When Pd$_{2}$Ag$_{3}$Rh (P4/mmm, no. 123) is calculated with MACE-MPA-0 (machine-learned potential) (remark: without LO-TO splitting), the highest phonon wavenumber at q = 0 (without LO–TO splitting) is 168 1/cm.